Calculated properties

With B2GP-PLYP-D3(BJ)//ωB97X-D3(BJ), we obtain for HfH₂(SH)⁺ formation from gas-phase HfH₃(SH) (e⁻ + HfH₃(SH) → HfH₂(SH)⁺ + H + 2e⁻) (remark: not checked against measurements) a 0 K thermochemical limit for the reaction of 10.39 eV.
Calculations on dissociative electron attachment to gas-phase CCl producing C⁻ and Cl with ωB97M-V//ωB97X-D3(BJ) (remark: not checked against measurements) yield a 0 K thermochemical limit for the reaction of 2.86 eV.
With CCSD(T)//ωB97X-D3(BJ), we obtain for the gas-phase dissociative ionization e⁻ + SiMe3(iPr) → SiMe3 + iPr⁺ + 2 e⁻ (remark: not checked against measurements) a 0 K thermochemical limit for the reaction of 11.07 eV.
With PBE0-D3(BJ)//ωB97X-D3(BJ), we obtain for the gas-phase dissociative electron attachment e⁻ + NbF5(PH3) → NbF4(PH3) + F⁻ (remark: not checked against measurements) a 0 K thermochemical limit for the reaction of 1.95 eV.
With CCSD(T)//ωB97X-D3(BJ), we obtain for neutral loss of CO on electron ionization of gaseous W(CO)₃ (products: W(CO)₂⁺ + CO + 2 e⁻) (remark: not checked against measurements; a large triples correction; a ground state's spin is unsure) a 0 K thermochemical limit for the reaction of 10.11 eV.
With r²SCAN-D4//ωB97X-D3(BJ), we obtain for CBr₂⁺ formation from gas-phase CBr₂I (e⁻ + CBr₂I → CBr₂⁺ + I + 2e⁻) (remark: not checked against measurements) a 0 K thermochemical limit for the reaction of 10.43 eV.
With ωB97M-V//ωB97X-D3(BJ), we obtain for the gas-phase dissociative electron attachment e⁻ + Ni(dmamp) → Ni⁻ + dmamp (dmamp: 1-dimethylamino-2-methyl-2-propoxo) (remark: not checked against measurements; the double hybrid and the other functionals disagree) a 0 K thermochemical limit for the reaction of 2.69 eV.
Calculations on the gas-phase dissociative electron attachment e⁻ + TiF4(NMe3) → TiF4⁻ + NMe3 with ωB97M-V//ωB97X-D3(BJ) (remark: not checked against measurements) yield a 0 K thermochemical limit for the reaction of -0.79 eV.
With B2GP-PLYP-D3(BJ)//ωB97X-D3(BJ), we obtain for the gas-phase dissociative ionization e⁻ + CoMe(CO)4 → CoMe(CO)3⁺ + CO + 2 e⁻ (remark: not checked against measurements; the double hybrid and the other functionals disagree) a 0 K thermochemical limit for the reaction of 10.21 eV.
With r²SCAN-D4//ωB97X-D3(BJ), we obtain for the gas-phase dissociative ionization e⁻ + AlMe(OH)2 → Al(OH)2⁺ + CH3 + 2 e⁻ (remark: not checked against measurements; a structure keeps a stray imaginary mode) a 0 K thermochemical limit for the reaction of 10.71 eV.
Calculations on H⁻ formation from gaseous CH₂FCHF₂ by electron-induced ion-pair dissociation, leaving CH₂FCF₂⁺ (parent molecule: 1,1,2-trifluoroethane) with ωB97M-V//ωB97X-D3(BJ) (remark: not checked against measurements) yield a 0 K thermochemical limit for the reaction of 11.72 eV.
With ωB97M-V//ωB97X-D3(BJ), we obtain for the gas-phase DEA pathway of Mo(NH₂)₃ with Mo(NH₂)₂⁻ as the ionic fragment and NH₂ as the neutral fragment (remark: not checked against measurements) a 0 K thermochemical limit for the reaction of 3.06 eV.